First-principles data

Formula  Space group  Theory  Result
Ti4GaC2O  P-6m2  DFT-r2SCAN  DOS near E<sub>F</sub> (about ±0.2 eV) 0.360 states/eV per atom
monoclinic In<sub>2</sub>Bi<sub>2</sub>Te<sub>3</sub>S<sub>3</sub>  Pm  HSE06+D3  average volume per atom 29.1 Å³/atom